First-principles data

DFT-r2SCAN predicts that the 11 O atoms (those within 4 Å of the defect) at an O vacancy holding one H (charge +1; as H on metal; the missing O was bonded to 2 In and 1 Zn; nearest metals Zn at 1.8 Å, In at 2.1 Å, In at 2.1 Å, Ga at 3.3 Å and Zn at 3.5 Å) in amorphous InGaZnO4 (cooled at 3 K/ps) (remark: not checked against measurements; a learned potential made the glass; without the cell's charged background, about 0.2 eV higher per unit of positive charge) has an initial-state contribution to the mean oxygen 1s binding-energy shift from the same atoms in the absence of the defect of 0.21 eV.